Computed values

| crystal | space group | case | theory | remark | highest Γ-point phonon frequency [1/cm] |
|---|---|---|---|---|---|
| orthorhombic Sr$_{2}$MnO$_{3}$ (strontium manganese oxide) | Immm | - | rigid-ion Morse (force field) | doubtful: it relaxed to a cell whose proportions differ from the given one's by over 8%; without LO-TO splitting | 574 |
| tetragonal Cs$_{2}$SnClBr$_{5}$ | I4mm | same cell size and shape as Cs$_{2}$GeClBr$_{5}$ | DFT-r2SCAN | without LO-TO splitting | 273 |
| triclinic Cs$_{3}$CuF$_{6}$ (cesium copper fluoride) | P$\bar{1}$ | under an applied pressure of 2 GPa | DFT-PBEsol | without LO-TO splitting | 485 |
| trigonal ordered GeS$_{1.5}$Te$_{0.5}$ | P3m1 | - | rVV10 | without LO-TO splitting | 358 |
| 1T-ZrTe$_{2}$ | P$\bar{3}$m1 | +2% [11$\bar{2}$0] uniaxial strain | BEEF-vdW | without LO-TO splitting | 200 |
| trigonal TaWSSe$_{3}$ | P3m1 | - | rVV10 | without LO-TO splitting | 354 |
| orthorhombic intermetallic MnAlSn | Pnma | biaxially strained by -0.8% in the (001) plane | DFT-r2SCAN | without LO-TO splitting | 382 |
| orthorhombic Ni$_{2}$Te (nickel telluride) | Cmcm | biaxially strained by +1.5% in the (010) plane | r²SCAN+rVV10 | without LO-TO splitting | 275 |
| cubic Be$_{2}$RuH$_{6}$ (beryllium ruthenium hydride) | Fm$\bar{3}$m | - | r²SCAN+D3(BJ) | without LO-TO splitting | 2299 |
| tetragonal intermetallic VIr$_{2}$Zn | P4/mmm | biaxially strained by +2% in the (001) plane | DFT-r2SCAN | without LO-TO splitting | 293 |
| rhombohedral AuRhO$_{2}$ (gold rhodium oxide) | R$\bar{3}$m | - | optB88-vdW | without LO-TO splitting | 620 |
| Fe4Ir | I4/m | +2% uniaxial strain along [110] | DFT-r2SCAN | without LO-TO splitting | 300 |
| orthorhombic Ti$_{2}$ZnGe$_{3}$ (titanium zinc germanide) | Amm2 | biaxially strained by +1% in the (100) plane | DFT-PBEsol | without LO-TO splitting | 308 |
| tetragonal intermetallic Au$_{2}$In | I4/mmm | - | MACE-MPA-0 (machine-learned potential) | without LO-TO splitting | 140 |
| tetragonal Cs$_{2}$Ca$_{2}$SbBi | P4mm | - | DFT-PBEsol | without LO-TO splitting | 187 |
| tetragonal MgYZr$_{2}$C (magnesium yttrium zirconium carbide) | P4/mmm | - | DFT-PBEsol | without LO-TO splitting | 516 |